Simulation summary

## Ag2Au2SnSb [P4mm]
DFT-r2SCAN results
remark: doubtful: the cell and its end members may not have kept one structure
mixing enthalpy with respect to P4mm Ag4SnSb and P4mm Au4SnSb: -59.94 meV per atom

## AgAu3SnSb [Pmm2]
WC results
remark: doubtful: it includes the strain energy of another functional's geometry
mixing enthalpy with respect to P4mm Ag4SnSb and P4mm Au4SnSb: -62.42 meV per atom